Q: What does PET-MAD-S 1.6 (machine-learned potential) give for TiZrGe in Cmcm (+1.2% biaxial strain in the (001) plane)?
A: The ΔE vs. the undeformed cell is 3.369 meV/atom and the mean in-plane normal stress in the tension-positive convention is 2.373 GPa.

Task: estimate the vdW-DF result for GaAlSb2 in P3m1 (+2% biaxial strain in the (11-20) plane).
Answer: ΔE vs. the undeformed cell 6.925 meV/atom and mean in-plane normal stress in the tension-positive convention 1.696 GPa